First-principles data

DFT-r2SCAN predicts that Li1 O6 Os1 Pb2 (I4/m, tetragonal) has a calculated bandgap of 0.00 eV.
DFT-r2SCAN predicts that Ga1 Pt4 Sc2 Si1 (Amm2, orthorhombic) has a bulk modulus K of 177 GPa.
r2SCAN+rVV10 shifted to the HSE06 gap predicts that Sb2 Sc1 Se6 Tl3 (C2/m, monoclinic) has a refractive index (589 nm, nearly ⊥ ab plane) of 5.00, an index of refraction at 5° to the a-axis for a wavelength of 589 nm of 5.43 and a refractive index at 589 nm for light polarized along b of 5.54.
r2SCAN+U predicts that Bi1 Mn7 O12 (Cm, monoclinic) has an electric field gradient V_zz at Bi of -19.5 ×10²¹ V/m², a Bi quadrupolar asymmetry parameter η_Q of 0.08, a Bi NQCC (absolute value) of 199 MHz and a highest Bi NQR frequency of 33.1 MHz.